Calculated properties

According to r²SCAN+rVV10, Au1 F6 Ge1 (space group P-1) has an EFG Vzz (Ge) of -10.3 ×10²¹ V/m², a quadrupole asymmetry parameter for germanium of 0.04, a Ge quadrupolar coupling magnitude of 48.7 MHz and a highest ν_NQR(Ge) of 8.11 MHz. According to DFT (r2SCAN), Ga1 N4 Ti8 (space group I4/m) has an interband part of Im ε(ω) at a photon energy of 0.5 eV of 50, an interband part of Im ε(ω) at a photon energy of 0.75 eV of 42, an interband part of Im ε(ω) at a photon energy of 1 eV of 43, an interband part of Im ε(ω) at a photon energy of 1.25 eV of 31, an interband part of Im ε(ω) at a photon energy of 1.5 eV of 24 and an interband part of Im ε(ω) at a photon energy of 2 eV of 18.